Calculated properties

optB88-vdW//r2SCAN+rVV10 gives the reaction O-H* + Y(MeCp)3 → O-Y(MeCp)2* + MeCpH (Y(MeCp)3 = tris(methylcyclopentadienyl)yttrium) at a full inhibitor layer of (dimethylamino)trimethylsilane (bound by SiMe3(NMe2) + H* → SiC3H9* + C2H7N; 2.5 per nm²) on amorphous HfO2 with 6.7 OH per nm² (1.19 nm² cell) (remark: not checked against measurements; a surface atom is drawn up, over an unknown barrier; one patch of a glass that a learned potential made) a reaction energy (from the separated reactants to the adsorbed products) of 0.51 eV and a reaction energy (from the separated reactants to the separated products) of 1.33 eV.
transition-state theory on r2SCAN+rVV10 predicts that diethylzinc adsorbed on a full inhibitor layer of (dimethylamino)trimethylsilane (bound by SiMe3(NMe2) + H* → SiC3H9* + C2H7N; 2.7 per nm²), less one molecule per cell, on amorphous Al2O3 with 7.2 OH per nm² (1.11 nm² cell) (remark: not checked against measurements; one patch of a glass that a learned potential made; the slab has a lower form; with estimated vibrations) has a Arrhenius activation energy of molecular desorption (250 °C) of 1.21 eV, a log10 of the prefactor of molecular desorption in s⁻¹ (250 °C) of 18.7, a log10 of the rate constant of molecular desorption in s⁻¹ (150 °C) of 4.3, a log10 of the rate constant of molecular desorption in s⁻¹ (250 °C) of 7.0 and a log10 of the rate constant of molecular desorption in s⁻¹ (350 °C) of 8.9.
transition-state theory on optB88-vdW//r2SCAN+rVV10 gives the reaction AlCl3 → AlCl2* + Cl* at a full inhibitor layer of butanethiol (bound by BuSH → C4H9S* + ½ H2; 6.1 per nm²) on clean W(110) (cell footprint 1.48 nm², gas pressure set to 10 Pa) (remark: not checked against measurements; from a constrained structure, not a true saddle; the inhibitors move aside, over an unknown barrier; the top may be a constrained point on the way into the layer; with estimated vibrations) a log10 of the net rate per site in s⁻¹, ignoring competing reactions (150 °C) of -30.8, a log10 of the net rate per site in s⁻¹, ignoring competing reactions (250 °C) of -24.7 and a log10 of the net rate per site in s⁻¹, ignoring competing reactions (350 °C) of -20.6.
optB88-vdW//r2SCAN+rVV10 predicts that the reaction [C4H9S]* + MoO2Br2 → Br* + [C4H9S]MoO2Br* at a full inhibitor layer of butanethiol (bound by BuSH → C4H9S* + ½ H2; 5.9 per nm²) on clean Mo(110) (slab cell with a surface area of 1.54 nm²) (remark: not checked against measurements; the top may be a constrained point on the way into the layer) has a transition-state energy (relative to the separated reactants) of 1.29 eV.
transition-state theory on HSE06-D3(BJ)//r2SCAN+rVV10 gives the reaction N-H* + RuO4 → N-RuO3(OH)* on β-Si₃N₄(0001) covered with Cl (6.0 nm⁻²) and NH (6.0 nm⁻²) (cell footprint 1.50 nm², gas pressure set to 10 Pa) (remark: r2SCAN+rVV10 missed its lab check on sticking probabilities; the product can fall back, so it assumes a further step that takes 1 s; with estimated vibrations) a log10 of the net rate per site in s⁻¹, ignoring competing reactions (150 °C) of -47.8, a log10 of the net rate per site in s⁻¹, ignoring competing reactions (250 °C) of -41.0, a log10 of the net rate per site in s⁻¹, ignoring competing reactions (350 °C) of -36.3 and a log10 of the net rate per site in s⁻¹, ignoring competing reactions (450 °C) of -32.9.
optB88-vdW//r2SCAN+rVV10 predicts that (benzene)(1,3-cyclohexadiene)ruthenium adsorbed on a full inhibitor layer of butanethiol (bound by BuSH → C4H9S* + ½ H2; 6.1 per nm²), less one molecule per cell, on clean Cu(111) (slab cell with a surface area of 1.48 nm²) (remark: not checked against measurements) has a molecular adsorption energy (negative if bound) of -0.77 eV.
transition-state theory on r2SCAN+rVV10 gives the reaction LaCp3 → C15H14La* + H* (by C-H scission, on the surface's metal atoms; LaCp3 = tris(cyclopentadienyl)lanthanum) at a full inhibitor layer of butanethiol (bound by BuSH → C4H9S* + ½ H2; 5.6 per nm²), less one molecule per cell, on clean TiN(100) (cell footprint 1.78 nm², gas pressure set to 10 Pa) (remark: not checked against measurements; from a constrained structure, not a true saddle; the final products' energy is unknown; the inhibitors move aside, over an unknown barrier; the reference layer relaxed to a lower form; with estimated vibrations) a log10 of the net rate per site in s⁻¹, ignoring competing reactions (150 °C) of -31.4, a log10 of the net rate per site in s⁻¹, ignoring competing reactions (250 °C) of -25.6 and a log10 of the net rate per site in s⁻¹, ignoring competing reactions (350 °C) of -21.6.
transition-state theory on rev-vdW-DF2//r2SCAN+rVV10 gives the reaction C3H9OSi* + H2 → C3H10OSi + H* at a full inhibitor layer of (dimethylamino)trimethylsilane (bound by SiMe3(NMe2) + H* → SiC3H9* + C2H7N; 2.8 per nm²) on wurtzite-structure (B4) CoO(0001) with 5.7 bridging OH per nm², standing in for the native oxide of cobalt (cell footprint 1.40 nm², gas pressure set to 10 Pa) (remark: r2SCAN+rVV10 missed its lab check on layers' densities and losses; this method nearly closes the oxide's gap) a log10 of the net rate per site in s⁻¹, ignoring competing reactions (150 °C) of -6.7, a log10 of the net rate per site in s⁻¹, ignoring competing reactions (250 °C) of -3.8, a log10 of the net rate per site in s⁻¹, ignoring competing reactions (350 °C) of -2.0 and a log10 of the net rate per site in s⁻¹, ignoring competing reactions (450 °C) of -1.1.
r2SCAN+rVV10 gives the reaction HfCl4 → HfCl3* + Cl* at a full inhibitor layer of (dimethylamino)trimethylsilane (bound by SiMe3(NMe2) → SiC5H14N* + ½ H2; 2.2 per nm²) on clean Ru(101̄0) (slab cell with a surface area of 0.92 nm²) (remark: not checked against measurements; r2SCAN+rVV10's magnetism here may be an artefact; the top may be a constrained point on the way into the layer) a transition-state energy (relative to the separated reactants) of -0.51 eV and a shift of the transition-state energy by the inhibitor (inhibited less uninhibited surface, each at its best site) of 3.58 eV.
r2SCAN+rVV10 predicts that the reaction C6H9* + H2O → hexyne + OH* at a full inhibitor layer of 3-hexyne (bound by hexyne → C6H9* + ½ H2; 3.0 per nm²) on bare Pt(111) (1.67 nm² cell) (remark: this method missed its lab check on layers' densities and losses) has an activation barrier (from the adsorbed state) of 1.73 eV, a transition-state energy (relative to the separated reactants) of 1.43 eV, a reaction energy (from the separated reactants to the adsorbed products) of 0.46 eV, a reaction energy (from the separated reactants to the separated products) of 2.62 eV and a desorption energy of the gaseous product of 2.16 eV.
ωB97M-V//r2SCAN+rVV10 predicts that the reaction O-H* + Co(iPr-amd)2 → O-Co(iPr-amd)* + HiPr-amd (Co(iPr-amd)2 = bis(N,N'-diisopropylacetamidinato)cobalt) at a full inhibitor layer of (dimethylamino)trimethylsilane (bound by SiMe3(NMe2) + H* → SiC3H9* + C2H7N; 2.8 per nm²) on a-SiO₂ slab with 4.1 surface OH per nm² (slab cell with a surface area of 1.45 nm²) (remark: not checked against measurements; a higher saddle may lie on the way; from a constrained structure, not a true saddle; one patch of a glass that a learned potential made; the slab has a lower form; the true top may be higher) has a transition-state energy (relative to the separated reactants) of 1.21 eV, an activation barrier (from the adsorbed state) of 2.17 eV and a shift of the transition-state energy by the inhibitor (inhibited less uninhibited surface, each at its best site) of 2.18 eV.
transition-state theory on r2SCAN+rVV10 predicts that the reaction [C2H5O]* + MoO2Cl2 → Cl* + [C2H5O]MoO2Cl at a full inhibitor layer of ethanol (bound by EtOH → C2H5O* + H*; 5.1 per nm²) on bare TiSi₂(001) in the C54 phase (cell footprint 1.57 nm², gas pressure set to 10 Pa) (remark: not checked against measurements; from a constrained structure, not a true saddle; other bonds change too; the slab has a lower form; the top may be a constrained point on the way into the layer; with estimated vibrations) has a log10 of the net rate per site in s⁻¹, ignoring competing reactions (250 °C) of 0.2, a log10 of the net rate per site in s⁻¹, ignoring competing reactions (400 °C) of -0.3 and a log10 of the net rate per site in s⁻¹, ignoring competing reactions (550 °C) of -0.6.
optB88-vdW//r2SCAN+rVV10 gives H2 adsorbed on amorphous TiO₂ slab with a surface OH density of 4.1 nm⁻² after a single ligand exchange between (NtBu)2(NMe2)2Mo and O-H* giving O-Mo(NtBu)2(NMe2)* and Me2NH (slab cell with a surface area of 1.46 nm²) (remark: not checked against measurements; one patch of a glass that a learned potential made; the precursor's own reaction is doubtful) a molecular adsorption energy (negative if bound) of -0.13 eV.
transition-state theory on optB88-vdW//r2SCAN+rVV10 predicts that the reaction RuCpEt(CO)2 → RuC9H10O2* (in which its C bonds to the surface's N; RuCpEt(CO)2 = dicarbonyl(cyclopentadienyl)(ethyl)ruthenium) on uncovered cubic TaN(100) in a distorted form (cell footprint 1.54 nm², gas pressure set to 10 Pa) (remark: r2SCAN+rVV10 missed its lab check on sticking probabilities; a structure isn't fully relaxed; its electronic state is in doubt; the ideal slab's distortion is peculiar to this cell; the product can fall back, so it assumes a further step that takes 1 s; with estimated vibrations) has a log10 of the net rate per site in s⁻¹, ignoring competing reactions (150 °C) of -1.8, a log10 of the net rate per site in s⁻¹, ignoring competing reactions (250 °C) of -1.4, a log10 of the net rate per site in s⁻¹, ignoring competing reactions (350 °C) of -1.2 and a log10 of the net rate per site in s⁻¹, ignoring competing reactions (450 °C) of -1.0.
transition-state theory on HSE06-D3(BJ)//r2SCAN+rVV10 predicts that the reaction O-H* + Ru(EtCp)2 → O-Ru(EtCp)* + EtCpH (Ru(EtCp)2 = bis(ethylcyclopentadienyl)ruthenium) at a full inhibitor layer of (dimethylamino)trimethylsilane (bound by SiMe3(NMe2) + H* → SiC3H9* + C2H7N; 2.3 per nm²), less one molecule per cell, on rutile SnO₂(110) with 4.7 nm⁻² terminal OH and 4.7 nm⁻² bridging OH (cell footprint 1.29 nm², gas pressure set to 10 Pa) (remark: not checked against measurements; from a constrained structure, not a true saddle; sensitive to the slab's thickness; the product can fall back, so it assumes a further step that takes 1 s; with estimated vibrations) has a log10 of the net rate per site in s⁻¹, ignoring competing reactions (150 °C) of -21.4, a log10 of the net rate per site in s⁻¹, ignoring competing reactions (250 °C) of -16.8 and a log10 of the net rate per site in s⁻¹, ignoring competing reactions (350 °C) of -13.6.
r2SCAN+rVV10 gives the reaction O-H* + Hf(NMe2)4 → O-Hf(NMe2)3* + HNMe2 (Hf(NMe2)4 = tetrakis(dimethylamido)hafnium) at a full inhibitor layer of bis(dimethylamino)dimethylsilane (bound by SiMe2(NMe2)2 + H* → SiC4H12N* + C2H7N; 2.0 per nm²), less one molecule per cell, on amorphous MoO3 with 4.1 OH per nm² (a model of molybdenum's native oxide) (1.46 nm² cell) (remark: not checked against measurements; one patch of a glass that a learned potential made) a reaction energy (from the separated reactants to the adsorbed products) of -3.26 eV.
transition-state theory on r2SCAN+rVV10 gives dichlorobis(cyclopentadienyl)hafnium adsorbed on disordered RuO₂ on Ru(0001) with an OH density of 3.8 nm⁻² (ruthenium native-oxide model) (cell footprint 1.57 nm², gas pressure set to 10 Pa) (remark: not checked against measurements; includes a rearrangement of the surface; one patch of a glass that a learned potential made) a log10 of the equilibrium fractional coverage by the intact molecule, ignoring reactions (250 °C) of -0.6.
transition-state theory on rev-vdW-DF2//r2SCAN+rVV10 (no better than guessing on published processes) predicts that the initial uptake of (1-ethyl-1,4-cyclohexadiene)(ethylbenzene)ruthenium with no inhibitor on bare Ru(0001) versus amorphous SiO2 with 4.1 Si-CH3 per nm² (p_precursor = 10 Pa) (remark: this method missed its lab check on sticking probabilities; first steps on ideal surfaces, not a film's selectivity; one patch of a glass that a learned potential made; the slab may have a lower form; this approach missed its lab check on selectivity; uptake on Ru(0001) may be too high; uptake on methylated SiO2 is rough) has a log10 of the uptake rate on Ru(0001) over that on methylated SiO2 (150 °C) of 36.6, a log10 of the uptake rate on Ru(0001) over that on methylated SiO2 (250 °C) of 31.1 and a log10 of the uptake rate on Ru(0001) over that on methylated SiO2 (350 °C) of 27.4.
transition-state theory on HSE06-D3(BJ)//r2SCAN+rVV10 gives the reaction O-H* + Hf(MeCp)2Me(OMe) → O-Hf(MeCp)2Me* + MeOH (Hf(MeCp)2Me(OMe) = methoxo(methyl)bis(methylcyclopentadienyl)hafnium) on Si(100)-(2×1) surface with one OH and one H per dimer and all OH groups aligned on one side of the row (cell footprint 1.18 nm², gas pressure set to 10 Pa) (remark: r2SCAN+rVV10 missed its lab check on sticking probabilities) a Arrhenius activation energy of the reaction from the adsorbed state (250 °C) of 0.38 eV, a log10 of the rate constant of the reaction from the adsorbed state in s⁻¹ (250 °C) of 7.9, a log10 of the reverse rate constant in s⁻¹ (250 °C) of 5.9 and a log10 of the reaction probability per collision (250 °C) of -2.6.